PBEsol gives AuScTe2 (space group I-42d) a conduction-band effective mass of 0.64 m_e.

HSE06 predicts that Ga2GeTe (space group I-42d) has a conduction-band effective mass of 0.05 m_e.

TASK gives Ca2PI (space group P-3m1) a conduction-band effective mass of 0.65 m_e.

r2SCAN gives Ac4Se3SBr4 (space group I-42m) a conduction-band effective mass of 0.58 m_e.

SOGGA11 predicts that PbCaSeO6 (space group P312) has a conduction-band effective mass of 0.58 m_e.

PBEsol+D3(BJ) predicts that Mg6Se2TeS3 (space group P1) has a conduction-band effective mass of 0.21 m_e.

PBEsol gives lithium silver niobium selenide (LiAg2NbSe4) (space group P-42m) a conduction-band effective mass of 1.10 m_e.

PBEsol predicts that TlLi2AsBr6 (space group R-3) has a conduction-band effective mass of 0.58 m_e.